With r2SCAN, we obtain for a neutral cobalt vacancy defect (site 2 of 2) in monoclinic Co3C2Se2O10 in C2/m (supercell size: 34 atoms, reference: pure elements) (remark: doubtful) an energy of formation of 3.7 eV.
With HSE06, we obtain for neutral oxygen at an interstitial site in tetragonal Ir2ZnGa in P4/mmm (supercell size: 32 atoms, reference: pure elements) (remark: doubtful: it includes the strain energy of another functional's geometry) an energy of formation of 2.2 eV.
With HSE06, we obtain for a neutral tellurium vacancy defect (site 2 of 2) in a sheet of In8Te2Se3S3 (supercell size: 32 atoms, reference: pure elements) (remark: doubtful: it includes the strain energy of another functional's geometry) an energy of formation of 1.8 eV.
With PBEsol, we obtain for neutral antisite platinum on the magnesium sublattice in tetragonal MgPt2In in I4/mmm (supercell size: 32 atoms, reference: pure elements) an energy of formation of 1.0 eV.
Calculations on a neutral W interstitial in Li2WF6 in P-31m (27-atom cell, from the pure elements) with PBEsol yield an energy of formation of 2.9 eV.
With r2SCAN, we obtain for a neutral carbon vacancy defect (site 3 of 3) in tetragonal Zr8C4O in P-4m2 (supercell size: 26 atoms, reference: pure elements) an energy of formation of 2.8 eV.
With r2SCAN, we obtain for a neutral germanium vacancy defect (12-fold site) in tetragonal Sc10Ge4N3 in I4/mmm (supercell size: 34 atoms, reference: pure elements) an energy of formation of 3.9 eV.
With r²SCAN+SOC, we obtain for neutral antisite phosphorus on the hafnium sublattice in cubic HfZr3P4 in Pm-3m (supercell size: 32 atoms, reference: pure elements) (remark: doubtful) an energy of formation of 4.5 eV.
Calculations on a neutral native sulfur interstitial in monoclinic In2Ga2S3Se3 in Cm (supercell size: 30 atoms, reference: pure elements) with r²SCAN+rVV10 (remark: doubtful: it includes the strain energy of another functional's geometry) yield an energy of formation of 1.3 eV.
Calculations on neutral antisite silicon on the nickel sublattice in orthorhombic La2NiCuSi4 in Amm2 (supercell size: 32 atoms, reference: pure elements) with LDA (remark: doubtful: it includes the strain energy of another functional's geometry) yield an energy of formation of 1.2 eV.
With HSE06, we obtain for a neutral Ni vacancy in Ba2NiGe in R3m (28-atom cell, from the pure elements) (remark: doubtful: it includes the strain energy of another functional's geometry) an energy of formation of 0.6 eV.
Calculations on a neutral Zr vacancy in HfZrVS6 in R3 (36-atom cell, from the pure elements) with PET-OMat-S (machine-learned potential) (remark: doubtful: it includes the strain energy of another functional's geometry) yield an energy of formation of 6.1 eV.
With HSE06, we obtain for neutral antisite gallium on the copper sublattice in monoclinic YCu4Ga8 in C2/m (supercell size: 26 atoms, reference: pure elements) (remark: doubtful: it includes the strain energy of another functional's geometry) an energy of formation of 1.3 eV.
Calculations on a neutral Al-on-Ti antisite in TiRu3Al2 in P4/mmm (24-atom cell, from the pure elements) with r2SCAN yield an energy of formation of 0.2 eV.
With r2SCAN, we obtain for neutral antisite silver on the antimony sublattice in monoclinic RbNaAgSb in P21/m (supercell size: 32 atoms, reference: pure elements) an energy of formation of 3.0 eV.
With rVV10, we obtain for a neutral Se vacancy (site 4 of 4) in Ge8S3Se4Te in Pm (32-atom cell, from the pure elements) an energy of formation of 2.2 eV.
With BEEF-vdW, we obtain for neutral antisite gallium on the silicon sublattice in orthorhombic Ta5Ga2Si in Fmmm (supercell size: 32 atoms, reference: pure elements) (remark: doubtful: it includes the strain energy of another functional's geometry) an energy of formation of 1.0 eV.
Calculations on neutral antisite copper on the gallium sublattice in tetragonal Cu9ZnGa2 in P4/mmm (supercell size: 48 atoms, reference: pure elements) with HSE06 (remark: doubtful: it includes the strain energy of another functional's geometry) yield an energy of formation of 0.4 eV.
With r²SCAN+rVV10, we obtain for a neutral iodine vacancy defect in trigonal ruthenium(III) iodide (RuI3) in P-31m (24-atom supercell, I-rich conditions) (remark: doubtful: it includes the strain energy of another functional's geometry) an energy of formation of 2.3 eV.
Calculations on neutral oxygen at an interstitial site in trigonal Zr3CoPtNiAl3 in P3 (supercell size: 27 atoms, reference: pure elements) with LDA (remark: doubtful: it includes the strain energy of another functional's geometry) yield an energy of formation of -3.0 eV.
With optB88-vdW, we obtain for a neutral Sc vacancy in YSc2Al3N6 in P-3m1 (48-atom cell, from the pure elements) (remark: doubtful: it includes the strain energy of another functional's geometry) an energy of formation of 9.3 eV.
With r2SCAN, we obtain for neutral antisite tantalum on the niobium sublattice (next to 4 Mo and 4 Nb) in orthorhombic TaNb2Mo3 in Pmma (supercell size: 24 atoms, reference: pure elements) an energy of formation of 0.0 eV.
Calculations on a neutral niobium vacancy defect (next to 3 Al, 3 Co, 9 Fe and 1 Nb) in trigonal Nb3Fe7CoAl in P3m1 (supercell size: 36 atoms, reference: pure elements) with PET-OMat-S (machine-learned potential) (remark: not the ground state) yield an energy of formation of 3.1 eV.
Calculations on a neutral Au-on-Pd antisite in Zr4PdAu in P4/mmm (24-atom cell, from the pure elements) with PET-MAD-S 1.6 (machine-learned potential) yield an energy of formation of 0.1 eV.
Calculations on neutral oxygen at an interstitial site in orthorhombic SrCa2Pt in Pnma (supercell size: 32 atoms, reference: pure elements) with HSE06 (remark: doubtful: it includes the strain energy of another functional's geometry) yield an energy of formation of -5.2 eV.
Calculations on neutral antisite indium on the rhodium sublattice in cubic YRhPdIn in F-43m (supercell size: 32 atoms, reference: pure elements) with PET-MAD-S 1.6 (machine-learned potential) yield an energy of formation of 1.0 eV.
Calculations on a neutral silicon vacancy defect in orthorhombic Zr3TaSi2 in Fmm2 (supercell size: 36 atoms, reference: pure elements) with HSE06 (remark: doubtful: it includes the strain energy of another functional's geometry) yield an energy of formation of 4.1 eV.
Calculations on a neutral iron vacancy defect (next to 5 Ni and 7 Pt) in monoclinic Fe3Pt4PdNi4 in Pm (supercell size: 24 atoms, reference: pure elements) with HSE06 (remark: doubtful: it includes the strain energy of another functional's geometry) yield an energy of formation of 1.8 eV.
With PET-OMat-S (machine-learned potential), we obtain for a neutral chlorine vacancy defect in triclinic KCu2BiCl6 in P-1 (supercell size: 30 atoms, reference: pure elements) an energy of formation of 2.9 eV.
With PBEsol, we obtain for a neutral iron vacancy defect in tetragonal FePtCu2 in I-4m2 (supercell size: 32 atoms, reference: pure elements) an energy of formation of 1.0 eV.
With r²SCAN+SOC, we obtain for a neutral arsenic vacancy defect (site 3 of 4) in triclinic InGa2As3 in P1 (supercell size: 36 atoms, reference: pure elements) (remark: doubtful: it includes the strain energy of another functional's geometry) an energy of formation of 3.2 eV.
With MS0, we obtain for a neutral phosphorus vacancy defect (site 3 of 4) in triclinic In7P4Sb3 in P1 (supercell size: 28 atoms, reference: pure elements) (remark: doubtful: it includes the strain energy of another functional's geometry) an energy of formation of 2.3 eV.